[r2SCAN] an N vacancy with added H near the interface of Al2O3 on GaN(0001), 6.2 Å into the GaN from interface 2, the N face, (000-1), of GaN against Al2O3 (remark: one site in one model; a metastable level in HSE06; the same calculation in HSE06 missed its lab check): Et − Ev (+1/0), GaN = 1.40 eV
[TASK] V_N near the Si₃N₄/GaN(1-100) interface, 5.2 Å into the amorphous Si3N4 from interface 2, at a site bonded to 3 Si (remark: one site in one model; its rebonding leaves an atom further out short of a bond; the same calculation in HSE06 missed its lab check): Et − Ev (+3/+1), GaN = 2.20 eV
[TASK] •N≡Ga3 dangling bond with the N replaced by S, near the interface of SiO₂ on polar-face GaN, 1.1 Å into the GaN from interface 2, the N face, (000-1), of GaN against SiO2 (remark: one site in one model; one charge is only metastable; the same calculation in HSE06 missed its lab check): Et − Ev (+1/0), GaN = -0.14 eV
[TASK] V_N near the Al₂SiO₅/GaN(0001) interface, 0.8 Å into the GaN from interface 2, the N face, (000-1), of GaN against Al2SiO5, at a site bonded to 3 Ga + 1 Si (remark: one site in one model; includes a wider rearrangement of the stack; the same calculation in HSE06 missed its lab check): Et − Ev (+3/+1), GaN = 0.22 eV, Et − Ev (+1/-1), GaN = 3.05 eV